Compound; Space group; Method; DOS within ~0.4 eV of EF [states/eV per atom]
La2Y3ScTe6; C2/m; HSE03; 0.576
La2RhNi8Al; Cmmm; LDA; 1.039